Task: estimate the ωB97M-V//ωB97X-D3(BJ) result for the gas-phase dissociation CH2NMe2⁻ → NMe2 + CH2⁻ (parent molecule: dimethylaminomethyl radical) (remark: not checked against measurements; the ion is at best metastable).
Answer: 0 K dissociation energy 3.15 eV

Q: What does RPBE ΔSCF on r²SCAN+rVV10 geometries give for a surface Ti atom (bonded to 5 N and H, and to C of the adsorbate; 0.1 Å below the adsorbate-free surface's top heavy atom) beside intact adsorbed (benzene)(1,3-cyclohexadiene)ruthenium on clean TiN(100) surface (θ = 0.86 nm⁻²) (remark: its lab check passed, but had no case like this; partly dissociated, with a bond stretched by over 18%)?
A: The Ti 2p3/2 core-level shift with respect to the substrate line is 0.17 eV.

Q: What does r²SCAN give for an Au dopant on a Si site (Au$_{Si}$) in β-silicon nitride (charge state -3, Au relaxed off-center)?
A: The off-centre shift of gold relative to the lattice site is 0.64 angstrom.

Q: What does harmonic transition-state theory on optB88-vdW//rev-vdW-DF2 give for the dissociation of adsorbed CFO into adsorbed CO and F on Ir(211) (remark: the same calculation in rev-vdW-DF2 missed its lab check on barriers; the saddle is mainly another motion than the bond's breaking)?
A: The log₁₀ of the forward rate constant k$_f$ (s⁻¹) at 200 °C is 8.0, the log₁₀ of the forward rate constant k$_f$ (s⁻¹) at 300 °C is 9.0, the log₁₀ of the forward rate constant k$_f$ (s⁻¹) at 400 °C is 9.6 and the base-10 logarithm of the per-site reverse rate constant in s⁻¹ at 300 °C and unit coverages is -1.6.

Task: estimate the r²SCAN result for an O atom (bonded to 2 In and 2 Zn; 3.59 Å from the defect) at an O vacancy holding one H (charge -1; as H on metal; the missing O was bonded to 2 In and 2 Ga; nearest metals In at 1.5 Å, Zn at 1.7 Å, In at 2.3 Å, Ga at 2.8 Å and Ga at 3.7 Å) in a-InGaZnO (In:Ga:Zn = 4:2:3) (remark: not checked against measurements; a learned potential made the glass; metals trap two of the electrons, and in HSE06 such forms are almost never as stable as charge +1; without the cell's charged background, about 0.2 eV higher per unit of positive charge; with the core hole its sign may differ).
Answer: initial-state O 1s core-level binding energy shift relative to the O average in the defect-free film -0.04 eV and initial-state chemical shift of the O 1s XPS binding energy from the same atom's defect-free value -0.09 eV

Q: What does r²SCAN+rVV10 give for wurtzite Al0.67Sc0.33N with Y on 8.33% of the cation sites ((0001) film at +1% biaxial strain, one quasi-random Al28Sc16Y4N48 cell)?
A: The effective coordination number (ECN) of N is 3.7 and the average first-shell bond length of N is 1.978 angstrom.

Task: estimate the LAK on r²SCAN geometries result for an O atom (bonded to 2 In, 1 Ga and 1 Zn; 3.39 Å from the defect) at interstitial H (charge -1; as a hydroxyl; nearest metals Zn at 2.5 Å, Ga at 2.6 Å, Ga at 2.6 Å, Zn at 2.7 Å and In at 3.0 Å) in InGaZnO$_4$ with an amorphous structure (remark: such values missed their lab check; a learned potential made the glass; it may ionize in a larger cell; metals trap two of the electrons, and in HSE06 such forms are almost never as stable as charge +1; includes a lasting rearrangement of the glass; the sign means little, as η is near 1).
Answer: ¹⁷O QCC (C_Q) -3.06 MHz

Task: estimate the CCSD(T)//ωB97X-D3(BJ) result for the gas-phase abstraction pathway from InCl$_3$ + CH$_3$ to InCl$_2$ + CH$_3$Cl.
Answer: Δ$_r$H(298 K) 16.9 kJ/mol